{"formula": "PtZnAg2", "sg": "P-6m2", "xc": "DFT (LDA)", "energy of formation [eV per atom]": -0.1}
{"formula": "Hf3B4", "sg": "Immm", "xc": "r²SCAN-L", "energy of formation [eV per atom]": -0.9}
{"formula": "ScAsO3", "sg": "R3m", "xc": "SevenNet-0+D3(BJ) (machine-learned potential)", "energy of formation [eV per atom]": -2.4}
{"formula": "HgZn2S2Te", "sg": "P3m1", "xc": "r²SCAN+D3(BJ)+SOC", "energy of formation [eV per atom]": -0.6}
{"formula": "La2GaSi", "sg": "Pmc21", "xc": "DFT (PBEsol)", "energy of formation [eV per atom]": -0.7}
{"formula": "BiSb3Se6", "sg": "Pm", "xc": "HSE06+D3(BJ)", "energy of formation [eV per atom]": -0.3}
{"formula": "Fe3RuPt8", "sg": "C2/m", "xc": "DFT (PBEsol)", "remark": "not the ground state", "energy of formation [eV per atom]": -0.1}
{"formula": "Ga2Al3Sb5", "sg": "Imm2", "xc": "DFT (r2SCAN)", "energy of formation [eV per atom]": -0.2}
{"formula": "HPbSeBr", "sg": "C2/m", "xc": "rVV10", "energy of formation [eV per atom]": -0.6}
{"formula": "AgAcPH", "sg": "P4/nmm", "xc": "DFT (r2SCAN)", "energy of formation [eV per atom]": -0.8}
{"formula": "TaW2Nb2", "sg": "I4/mmm", "xc": "DFT (PBEsol)", "energy of formation [eV per atom]": -0.1}
{"formula": "Sr2TeI2", "sg": "R-3m", "xc": "optB88-vdW", "energy of formation [eV per atom]": -2.0}